[DFT-PBEsol] WHfTe4, nanosheet: work function = 4.51 eV
[DFT (r2SCAN)] TiTaS2Te2, nanosheet, in-plane strain: +2%, biaxial: work function = 4.82 eV
[rSCAN] C (carbon), nanosheet (remark: doubtful): work function = 4.33 eV
[DFT-PBE] WNbS2Se2, sheet: work function = 5.63 eV
[DFT-PBE] NiSBr, sheet: work function = 5.42 eV
[PBE+D3] Cl, sheet: work function = 6.59 eV
[PW91] GeBi2Se2Te2, nanosheet, uniaxial strain εyy = +1%, y in-plane and ⊥ shortest lattice vector (remark: doubtful): work function = 4.57 eV
[DFT-PBEsol] Hf4S4Te3Se, nanosheet, same cell size and shape as Ti4S4Te3Se (remark: doubtful): work function = 4.55 eV
[DFT-PBEsol] VSn2S6, nanosheet, in-plane strain: -1%, biaxial (remark: doubtful): work function = 5.85 eV
[DFT-PBE] TaSe2 (tantalum diselenide), nanosheet: work function = 5.36 eV
[DFT (LDA)] FeBr2 (iron(II) bromide), nanosheet, in-plane strain: +3%, biaxial: work function = 5.33 eV
[RPBE] VS2 (vanadium disulfide), nanosheet, uniaxial strain εyy = -3%, y in-plane and ⊥ shortest lattice vector: work function = 5.79 eV
[rSCAN] ordered NiSe0.5Te0.5, nanosheet, -1.2% uniaxial strain along the shortest lattice vector (remark: doubtful): work function = 5.10 eV
[rSCAN] MoReTe4, sheet: work function = 4.53 eV
[DFT-PBE] Nb2CS2, nanosheet, +3% uniaxial strain along the shortest lattice vector: work function = 5.61 eV
[revTPSS] HfMoS4, sheet: work function = 6.20 eV